With GGA-PBE, we obtain for trigonal Ge$_{2}$SbAsTe$_{5}$ (P3m1) a computed HOMO-LUMO energy gap ΔE$_{HL}$ of 0.129 eV.
Calculations on a neutral vacancy on the Ru sublattice (VRu) in B20 ruthenium monosilicide (32-atom supercell) with vdW-DF-C09 yield a computed HOMO-LUMO energy gap ΔE$_{HL}$ of 0.000 eV.
Calculations on Si on the In site (SiIn) (site 2 of 3) in tetragonal ordered InP$_{0.6}$As$_{0.4}$ (I-4m2) (x_Si = 20%) with PBE0 (remark: doubtful: the step to a band edge, which was taken from another method's bands, may not hold here) yield a computed HOMO-LUMO energy gap ΔE$_{HL}$ of 0.000 eV.
Calculations on Sb substituting for Se in Ga2SeS (P-6m2) (1 in 8) with LDA yield a computed HOMO-LUMO energy gap ΔE$_{HL}$ of 0.000 eV.
Calculations on Pb on the In site (PbIn) (next to 3 As and 1 P) in trigonal ordered In$_{0.5}$Ga$_{0.5}$P$_{0.5}$As$_{0.5}$ (P3m1) (on 1 of 8 sublattice sites) with r²SCAN yield a computed HOMO-LUMO energy gap ΔE$_{HL}$ of 0.000 eV.